DFT results

r2SCAN on HSE06 geometries gives the Sc-H pair (Sc_Al–H_i) in wurtzite AlN (charge 0, spin 1/2, about Cs symmetry, nucleus: Al with 4 N at 1.88 to 1.90 Å, 3.95 Å from the atom with the most spin, mean of 2 alike) (remark: this charge is never the stable one) an aluminum-27 nuclear quadrupole coupling eQV_zz/h of 1.64 MHz and a spin-up minus spin-down electron count in the atom's Voronoi cell of 0.012 electrons. HSE gives the F-Hf pair (FO–HfAl) in α-Al2O3 (R-3c, No. 167) (charge -1, spin 1/2, about C1 symmetry, nucleus: Al with 5 O at 1.81 to 2.05 Å, 2.68 Å from the atom with the most spin) an aluminum-27 nuclear quadrupole coupling eQV_zz/h of -9.96 MHz, a η_EFG of 0.35, a spin-up minus spin-down electron count in the atom's Voronoi cell of 0.123 electrons, a site-projected net spin of s character (PAW sphere) of 0.024 electrons, a PAW-sphere p spin population of the atom of 0.032 electrons and an atomic d spin population ρd (PAW sphere) of 0.011 electrons. DD-PBE0 on HSE06 geometries predicts that the Al-N pair (AlSn–NO) in rutile SnO2 (charge -1, spin 1/2, about C2v symmetry, nucleus: Al with 5 O at 1.92 to 1.97 Å and 1 N at 2.03 Å, part of the defect, 2.03 Å from the atom with the most spin) has an aluminum-27 nuclear quadrupole coupling eQV_zz/h of 4.00 MHz and a spin-up minus spin-down electron count in the atom's Voronoi cell of -0.005 electrons. r2SCAN on HSE06 geometries predicts that Al on Zr's site next to W on Hf's site in HfZrO4 (Pc) (polar orthorhombic phase, Hf and Zr in alternate (001) planes, charge -2, spin 3/2, about C1 symmetry, nucleus: Al with 6 O at 1.87 to 2.08 Å, part of the defect, 3.62 Å from the atom with the most spin) has an aluminum-27 nuclear quadrupole coupling eQV_zz/h of -3.54 MHz and a spin-up minus spin-down electron count in the atom's Voronoi cell of 0.010 electrons. r2SCAN on HSE06 geometries predicts that the Al-Al pair (AlSi–AlSi) in HfSiO4 (I4_1/amd, No. 141) (charge -1, spin 1/2, about Cs symmetry, nucleus: Al with 4 O at 1.70 to 1.81 Å, part of the defect, 1.81 Å from the atom with the most spin) (remark: this charge is never the stable one; the sign means little, as η is near 1) has an aluminum-27 nuclear quadrupole coupling eQV_zz/h of 11.7 MHz. DD-PBE0 on HSE06 geometries predicts that the Al-Te pair (AlSi–TeSi) in diamond cubic Si (Fd-3m, No. 227) (charge 0, spin 1/2, about C3v symmetry, nucleus: Al with 3 Si at 2.40 Å and 1 Te at 2.69 Å, part of the defect, 4.27 Å from the atom with the most spin) (remark: the cell is far too small for this state) has an aluminum-27 nuclear quadrupole coupling eQV_zz/h of 19.4 MHz and a spin-up minus spin-down electron count in the atom's Voronoi cell of 0.016 electrons. HSE predicts that the Al-S pair (AlC–SC) in C (Fd-3m, No. 227) (charge 0, spin 1/2, about Cs symmetry, nucleus: Al with 6 C at 1.74 to 2.33 Å and 1 S at 2.01 Å, part of the defect, 2.01 Å from the atom with the most spin) has an aluminum-27 nuclear quadrupole coupling eQV_zz/h of 29.8 MHz, a η_EFG of 0.01, a spin-up minus spin-down electron count in the atom's Voronoi cell of 0.003 electrons, a PAW-sphere p spin population of the atom of -0.003 electrons and an atomic d spin population ρd (PAW sphere) of 0.003 electrons. HSE gives the Al-H pair (Al_Si–H_i) in zircon-type ZrSiO4 (charge -1, spin 1/2, about C1 symmetry, nucleus: Al with 4 O at 1.71 to 1.78 Å, part of the defect, 3.86 Å from the atom with the most spin) (remark: this charge is never the stable one) an aluminum-27 nuclear quadrupole coupling eQV_zz/h of -11.9 MHz, a η_EFG of 0.87 and a spin-up minus spin-down electron count in the atom's Voronoi cell of 0.001 electrons.